Simulation summary

Within DFT (r2SCAN), the neutral V<sub>N</sub> defect in C1 Mo1 N1 Ti1 [P3, #143] (36 atoms per supercell) is found to have a mean radial shift ⟨Δr⟩ of the defect's first neighbours (negative if inward) of 0.029 angstrom and a greatest distance moved by any host atom of 0.091 angstrom.